Within HSE06 hybrid DFT, the complex formed by Mn at the Ga position and Zn at the Ga position (Mn(Ga)–Zn(Ga)) in α-gallium mononitride (charge +1, spin 1, about Cs symmetry, nucleus: Ga with 4 N at 1.93 to 2.02 Å, 3.2 Å from the atom with the most spin, mean of 2 alike) (remark: the isotropic part lacks core polarization) is found to have a ⁶⁹Ga A-tensor eigenvalue of least magnitude of 24.2 MHz, a ⁶⁹Ga A-tensor eigenvalue of intermediate magnitude of 24.6 MHz and a gallium-69 hyperfine parameter along the principal axis of strongest coupling of 29.9 MHz.